crystal  symmetry  theory  remark  E$_{form}$ [eV atom⁻¹]
CdZnHg$_{2}$STe$_{3}$  Amm2  MACE-MPA-0 (machine-learned potential)  -  -0.3
NaSi$_{5}$Ge  Cmc2$_{1}$  PBEsol  -  0.0
MgCdSe2  I-42d  SCAN+rVV10  doubtful: it includes the strain energy of another functional's geometry  -1.0
TaMoSi  Ima2  BEEF-vdW  doubtful: it includes the strain energy of another functional's geometry  -0.4